Calculated properties

crystal  system  theory  remark  yttrium-89 principal hyperfine coupling closest to zero [MHz]  ⁸⁹Y principal hyperfine coupling constant (intermediate in magnitude) [MHz]  largest-magnitude principal value of the ⁸⁹Y hyperfine tensor [MHz]
C-type yttrium(III) oxide  Co_{Y} defect, charge -2, spin 1, on the Y site with 6 O at a mean 2.28 Å, about C1 symmetry, nucleus: Y with 6 O at 2.23 to 2.36 Å, 3.27 Å from the atom with the most spin  hybrid DFT (HSE06)  hardly checked against measurements for such a metal; the isotropic part lacks core polarization  2.91  3.02  4.20